DFT results

Formula, Case, Theory, Spread of the onset of absorption between polarisations [eV], Absorption coefficient at 589 nm [per μm], Limiting solar efficiency of a film 500 nm thick [%], Electronic permittivity by independent particles
sulvanite Cu3NbTe4, "gap: HSE06, wavelength: 589, thickness: 500", r²SCAN+rVV10 with independent particles and HSE06's gap, 0.00, 1.37, 14.3, 9.92